Within HSE06 ΔSCF on r2SCAN geometries, a random atom in amorphous InGaZnO4 of low density (5.53 g/cm³) (defect-free) (remark: not checked against measurements; a learned potential made the glass) is found to have a core-level Ga 2p binding-energy shift (relative to its element's mean in the defect-free film, mean over 16 sites) of 0.01 eV, a core-level Ga 2p binding-energy shift (relative to its element's mean in the defect-free film, lowest of 16 sites) of -0.73 eV, a core-level Ga 2p binding-energy shift (relative to its element's mean in the defect-free film, highest of 16 sites) of 0.50 eV, a scatter (1σ) of the core-level Ga 2p binding-energy shift (over 16 sites) of 0.31 eV, a core-level Ga 2p binding-energy shift (relative to its element's mean in the defect-free film, mean over the 13 sites where it's bonded to 4 O) of 0.00 eV and a core-level Ga 2p binding-energy shift (relative to its element's mean in the defect-free film, mean over the 3 sites where it's bonded to 5 O) of 0.02 eV.